DFT results

Compound  Case  Functional  Remark  Result
NMe3 adsorbed on amorphous SiO2 with 4.1 OH per nm²  molecularly adsorbed at 0.69 per nm²  HSE06-D3//r2SCAN+rVV10  the same calculation in r2SCAN+rVV10 missed its lab check; one small patch, and a learned potential made the glass; the surface is metastable, as it has a lower form; at best metastable, as a reacted form is lower in r2SCAN+rVV10  ΔE_ads (negative means binding) -0.98 eV
AlMe3 adsorbed on bare amorphous HfO2  molecularly adsorbed at 0.84 per nm²  RPBE-D3//r2SCAN+rVV10  not checked against measurements; one small patch, and a learned potential made the glass; counts from the monomer, though the vapour can be largely dimers  ΔE_ads (negative means binding) -1.89 eV
CoCp(CO)2 adsorbed on Si(100)-(2×1), with one OH and one H on each dimer, and every OH on the same side of the row  molecularly adsorbed at 0.85 per nm²  HSE06-D3//r2SCAN+rVV10  not checked against measurements  ΔE_ads (negative means binding) -0.60 eV
HI adsorbed on Mo(110) precovered with 8.9 Cl per nm²  1.12 nm² cell  optB88-vdW//rev-vdW-DF2  the same calculation in rev-vdW-DF2 missed its lab check on clean surfaces  binding energy to the surface (negative if bound) -0.26 eV
BuOH adsorbed on hydroxylated α-Al2O3(0001), with 15.3 bridging OH per nm²  molecularly adsorbed at 0.73 per nm²  RPBE-D3//r2SCAN+rVV10  not checked against measurements  ΔE_ads (negative means binding) -0.90 eV
HfCp(NMe2)3 adsorbed on bare Ru(0001)  coverage 0.99 per nm², intact  vdW-DF2  the same calculation in r2SCAN+rVV10 missed its lab check  ΔE_ads (negative means binding) -1.16 eV